r2SCAN predicts that Rb2PrPuO6 [Fm-3m] has a Pu–O nearest-neighbor distance of 2.01 Å, a Pr–O nearest-neighbor distance of 2.38 Å and a Rb–O nearest-neighbor distance of 3.11 Å.